Task: estimate the optB86b-vdW on r²SCAN geometries result for a tantalum interstitial defect (Ta_i) in niobium diboride in P6/mmm (remark: not checked against measurements).
Answer: solution energy (against bulk Ta) 11.06 eV

Q: What does DD-r²SCAN give for technetium substituting for silicon (Tc_Si) in β-silicon nitride (net spin 0 μB at charge -1 and 1 μB at charge -2) (remark: a lower electronic state was found; such values missed their lab check)?
A: The vertical emission energy if radiative (electron capture at charge -1) is 0.91 eV, the vertical photoionization energy (electron release from charge -2) is 2.67 eV, the vertical emission energy if radiative (hole capture at charge -2) is 4.28 eV and the vertical photoionization energy (hole release from charge -1) is 6.04 eV.

Q: What does r²SCAN with HSE06 band edges give for lithium substituting for silicon (Li_Si) in zirconium silicate in I41/amd (with the pure elements as reservoirs) (remark: an unsure finite-size correction; not checked against measurements)?
A: The formation energy with Fermi level in mid gap is 6.14 eV and the most stable charge with Fermi level in mid gap is -3 e.

Q: What does hybrid DFT (HSE06) give for a magnesium–silicon defect pair (Mg_Si–Si_C) in 4H-silicon carbide (4H polytype, charge -1, spin 1/2, on the quasi-cubic site of C and the quasi-cubic site of Si, about C3v symmetry, nucleus: C with 4 Si at 1.87 to 1.89 Å, 5.8 Å from the atom with the most spin, mean of 6 alike)?
A: The isotropic ¹³C hyperfine coupling a is 1.73 MHz, the axial ¹³C hyperfine coupling b (A∥ = a + 2b) is 0.33 MHz, the net spin on the atom (in its Voronoi cell) is 0.003 electrons and the net p spin on the atom (in its PAW sphere) is 0.001 electrons.